Calculated properties

gas-phase ion-pair formation e⁻ + GaCl(NEtMe) → GaCl⁻ + NEtMe⁺ (rearranged) + e⁻ | PBE0-D3(BJ)//ωB97X-D3(BJ) (remark: not checked against measurements) | minimum energy thermochemically required for the reaction at 0 K: 5.82 eV